Simulation summary

Crystal & Space group & Functional & Resistivity × MFP, worst axis [×10⁻¹⁶ Ω m²] \\
\hline
tetragonal Rh$_5$HfMg$_2$B$_2$ & No. 127 & r²SCAN & 31.5 \\
tetragonal GaPd$_4$MgSc$_2$ & No. 123 & r²SCAN & 9.93 \\
orthorhombic Zn$_2$Pd$_8$As & No. 71 & r²SCAN & 19.2 \\
orthorhombic Mg$_2$CuBaSe$_4$ & No. 63 & r²SCAN & 118 \\